Computed values

r²SCAN+rVV10 with HSE06 band edges predicts that a Cu-site vacancy (V<sub>Cu</sub>) in C<sub>24</sub>H<sub>18</sub>Cu<sub>2</sub>I<sub>2</sub>N<sub>4</sub>O<sub>3</sub> (space group No. 5) (assuming phase equilibrium with the bulk decomposition products) (remark: further charges may be stable) has a ΔE<sub>f</sub>(q = -1) with the Fermi energy at the VBM of 1.50 eV.